Computed values

PET-MAD-S 1.6 (machine-learned potential) gives CsRb2Cl3 [P-3m1] (remark: without LO-TO splitting) a highest zone-center phonon of 151 cm-1.